Co2 Cu3 Ni1 (P-3m1, no. 164); PBEsol; magnetization M 0.58 μ_B/atom
L12 Fe3Pd; PBEsol; magnetization M 2.09 μ_B/atom
Cd1 Mn1 O6 Ti2 (R-3, no. 148), ordering with R-3 symmetry, 0% of pairs unlike; PBE+rVV10L+U (remark: not the ground state); magnetization M 0.50 μ_B/atom
Hf1 V1 (P-6m2, no. 187), P = 20 GPa; LDA (VWN); magnetization M 0.00 μ_B/atom
B1 C4 Ca4 Co3 (C2/m, no. 12); PBE; magnetization M 0.17 μ_B/atom
Cd1 Sn1 Te4 Ti1 (R3m, no. 160); LDA; magnetization M 0.05 μ_B/atom
Cr1 Te3 Zn2 (Imm2, no. 44), P = 6 GPa; WC; magnetization M 0.67 μ_B/atom
CeOCl (cerium oxychloride) (P4/nmm, no. 129); HSE06; magnetization M 0.33 μ_B/atom
Co1 Mg1 O2 (Pmn21, no. 31), (010) plane strained biaxially by -1%; PBE+U; magnetization M 0.75 μ_B/atom
Mn2 O6 Sn1 Ti1 (R3, no. 146); PBEsol; magnetization M 0.00 μ_B/atom
tetragonal Fe2As (P4/nmm); r2SCAN; magnetization M 1.72 μ_B/atom
Cr1 N2 Ti1 (R-3m, no. 166), P = 3 GPa; PBEsol; magnetization M 0.51 μ_B/atom
Cs1 F7 Ni1 Sn1 (Cmcm, no. 63); r2SCAN; magnetization M 0.20 μ_B/atom
NiAs-type CrTe (P63/mmc), +2% biaxial strain in the (0001) plane, other dimensions held; PBE (remark: not the ground state); magnetization M 0.00 μ_B/atom; vs observed: unstrained CrTe (NiAs type, P63/mmc): saturation moment per atom = 1.23 μB
C1 In1 Mn3 (Pm-3m, no. 221), FM ordering; PBE; magnetization M 0.85 μ_B/atom
CrRuPt2Cd2 (R3m); RPBE (remark: doubtful); magnetization M 0.35 μ_B/atom
In1 Mn2 O6 Sc1 (P-3m1, no. 164), FM ordering; PBE; magnetization M 0.78 μ_B/atom
α-Sr2VO4, (110) plane strained biaxially by -1.5%; SCAN; magnetization M 0.14 μ_B/atom
Fe1 In1 O4 Rb2 (P21/m, no. 11); r2SCAN; magnetization M 0.00 μ_B/atom
cubic double perovskite strontium nickel tungstate; r2SCAN; magnetization M 0.20 μ_B/atom
Co1 Cu1 Ru2 (P-6m2, no. 187); PBEsol; magnetization M 0.32 μ_B/atom
Co1 Fe1 O4, ultrathin sheet, in-plane ε_xx = ε_yy = +3%; PBE; magnetization M 0.50 μ_B/atom
TiFeCoNi (Pmm2), on the lattice of MnFeCoNi; vdW-DF-cx; magnetization M 0.29 μ_B/atom
CoPd2Ni (P4/mmm); BLYP; magnetization M 0.82 μ_B/atom